Simulation summary

| compound | symmetry | case | method | result |
|---|---|---|---|---|
| AuCoF6 | - | Rh(Co) in a sheet, site fraction 1/4 | HSEsol | CBM depth below vacuum 6.9 eV |
| Y4Bi3 | I-43d | Vac(Y)×, 28-atom supercell | HSE | average DOS within approximately ±0.4 eV of the Fermi level 0.775 states/eV per atom |